TPSS run on WMoS3O (space group P1) (remark: doubtful: it includes the strain energy of another functional's geometry) finished: formation energy = -0.73 eV per atom